DFT results

compound, space group, case, method, remark, result
rutile germanium dioxide, P4₂/mnm, "point defect Ga_Ge, charge -1, atom: O with 2 Ge at 1.85 Å and 1 Ga at 1.94 Å, 1.9 Å from the defect", HSE06 ΔSCF on r2SCAN geometries, such values missed their lab check, core-level O 1s binding-energy shift (relative to the perfect crystal) -0.78 eV
"Mo(110), with half a layer of O in threefold hollows (2×1)", -, "O atom (bonded to N, and to Mo of the surface) of intact adsorbed NO, coverage 0.89 per nm²", RPBE ΔSCF on r2SCAN+rVV10 geometries, not checked against measurements; a bond of the surface opens, "core-level O 1s binding-energy shift (relative to O bonded to 2 H in gaseous H2O, after adding the adsorbate-free surface's work function) -4.01 eV"
SiO2 on the polar faces of Al0.25Ga0.75N, -, "O atom (bonded to 1 Si at 1.67 Å, 1 Al at 1.95 Å and 1 Ga at 2.20 Å; 0.8 Å into the amorphous SiO2 from the interface at the metal face (0001) of Al0.25Ga0.75N) in a stack", HSE06 ΔSCF, atoms' shifts narrowly missed their lab check; one small model of the interface, core-level O 1s binding-energy shift (relative to the mean line inside the amorphous SiO2) -0.20 eV
monoclinic hafnium oxide, P2₁/c, "(Sn_Hf + Oᵢ) complex, charge +2, atom: O with 2 O at 1.46 to 1.51 Å and 2 Hf at 2.26 to 2.60 Å, part of the defect", r2SCAN ΔSCF, "such values missed their lab check; less sure, as charge may have moved towards the hole", core-level O 1s binding-energy shift (relative to the mean over O's sites in the perfect crystal) 5.47 eV; final-state (screening) part of the O 1s shift (relative to the mean over O's sites in the perfect crystal) -0.65 eV